With DFT-LDA, we obtain for NaMgAs [P4/nmm, no. 129] (-1.5% strain along [100], no Poisson relaxation) a calculated band-gap energy of 1.0 eV.
Calculations on Ti2ZrS3Se3 [P3m1, no. 156] with rev-vdW-DF2 yield a calculated band-gap energy of 0.0 eV.